Calculated properties

[r2SCAN+rVV10, averaged at 300 K] Ba3Sn2O7 in I4/mmm: ⟨m_h*⟩ = 3.25 mₑ
[the study of adsorption in HSE06+D4 (starting from r2SCAN+rVV10's structures)] Cu₂BeSnTe₄ in No. 121, (112) face: HSE06-D4 E_ad of S = 0.13 eV
[DFT-HSE06] HgGaSbTe in R3m: calculated energy gap = 0.14 eV
[r2SCAN+rVV10] BiIn₄Te₃ in No. 139, P interstitial defect (Pᵢ): effective volume of one added phosphorus atom = 35.5 Å³, P-induced change in net cell magnetic moment (one atom added) = 0.00 Bohr magnetons
[r2SCAN+rVV10] PbSe₂ in No. 140, (112) face: electron work function = 4.48 eV
[DFT-r2SCAN] Sr2InGe3 in Pnma, (211) surface: γ_surf = 0.70 J/m2
[r2SCAN+rVV10] Ca2GaSnN in P21/m, (011) surface: γ_surf = 0.77 J/m2
[r2SCAN+rVV10] Ca₂SnBr₆ in No. 166: shear modulus G = 8 GPa, elastic modulus = 21 GPa
[the study of a defect (r2SCAN, against HSE06's band edges)] ordered In₁.₅Ga₀.₅O₃ in No. 148, Ag interstitial defect (Agᵢ): defect formation enthalpy at mid-gap E_F under the growth conditions most favourable to the defect = 2.71 eV, energy to form the interstitial from its elemental reservoir at a mid-gap Fermi level = 2.71 eV
[r2SCAN+rVV10] Ti₆AuGa in No. 200: shear modulus G = 76 GPa, elastic modulus = 193 GPa
[r2SCAN+rVV10] TiVSe₄ in No. 10: volume per atom = 21.2 Å³ per atom
[DFT-r2SCAN] CrV₂O₅ in No. 15: shear modulus G = 91 GPa, elastic modulus = 239 GPa
[HSE06+D3] Li₂GeO₃ in No. 36: formation energy from the elements = -2.11 eV/atom
[DFT-r2SCAN] K₂Pb₂O₃ in No. 199: formation energy from the elements = -1.42 eV/atom
[DFT-r2SCAN] RaSrNb₄N₈ in No. 162: formation energy from the elements = -1.22 eV/atom
[DFT-r2SCAN] Cr₂Rh₂C in No. 166: volume per atom = 11.3 Å³ per atom
[DFT-r2SCAN] AuGe₃₂Si₃₁ in No. 215: ρ_calc = 4.11 g/cm^3, energy above the convex hull of competing phases = 39 meV per atom, E_coh = 4.22 eV/atom, density of states at the Fermi energy = 0.17 per eV per atom
[r2SCAN+U] GdMo₅O₈ in No. 14: volume per atom = 12.7 Å³ per atom
[DFT-r2SCAN] Ra2Y2O5 in Pbam, (010) surface: γ_surf = 0.55 J/m2
[SCAN] Hg₂CdTe₂S in No. 36: formation energy from the elements = -0.30 eV/atom
[DFT-r2SCAN] HfVIr in Imma, (101) surface: γ_surf = 2.86 J/m2
[DFT-r2SCAN] AgAlCr₄Se₈ in No. 216: calculated energy gap = 0.93 eV
[DFT-r2SCAN] MnZn₂ in No. 141: formation energy from the elements = -0.09 eV/atom
[r2SCAN+rVV10] Bi3InS6 in P21/m, elements: metals: formation energy E_f of the most favorable swap defect between two different elements = -0.11 eV
[rev-vdW-DF2] La₂SbI₂ in No. 166: volume per atom = 38.7 Å³ per atom
[DFT-HSE06] Mg₂₄Zn₇CrTe₃₂ in No. 111: calculated energy gap = 1.65 eV
[r2SCAN+rVV10] Li₃Ga₂ in No. 166: bulk modulus K = 43 GPa
[r2SCAN+rVV10] Cd₄BeSe₅ in No. 82, neutral Cd vacancy (V_Cd): vacancy-induced change in total magnetic moment = 0.00 Bohr magnetons
[DFT-r2SCAN] ordered Mg₀.₇₅Zn₀.₂₅O in No. 221: bulk modulus K = 173 GPa
[r2SCAN+rVV10] Li₂Ni₃Sb₂ in No. 160: formation energy from the elements = -0.35 eV/atom
[DFT-HSE06] BeSnSb2 in I-42d: calculated energy gap = 0.56 eV
[derived from HSE06, and from the study of self-trapping (r2SCAN+rVV10, with the carrier's self-interaction removed), with any spin-orbit correction] CuC₆O₂NH₄ in No. 14: calculated bandgap with any SOC correction, minus the depth of the hole polaron level = 1.90 eV